First-principles data

Calculations on an O atom (bonded to 1 In, 1 Ga and 2 Zn; 2.80 Å from the defect) at an O vacancy holding one H (charge -1; as H on metal; the missing O was bonded to 2 In and 1 Zn; nearest metals In at 2.0 Å, In at 2.1 Å, Zn at 2.4 Å, Ga at 2.8 Å and Ga at 2.9 Å) in amorphous InGaZnO4 with HSE06 on r²SCAN geometries (remark: such values missed their lab check; a learned potential made the glass; metals trap two of the electrons, and in HSE06 such forms are almost never as stable as charge +1) yield a ¹⁷O quadrupolar coupling constant C_Q of 2.87 MHz.